Computed values

- otherwise H-passivated Si(110) surface, reaction SiHCl3(g) → SiCl3* + H* (dissociative adsorption) at two top atoms that surface each other across a trough (bare Si and bare Si), slab model with a 1.25 nm² lateral cell: transition-state theory on r2SCAN+rVV10 (remark: this method missed its lab check on barriers) log10 of the rate constant in s⁻¹ from the adsorbed state at 800 °C 11.7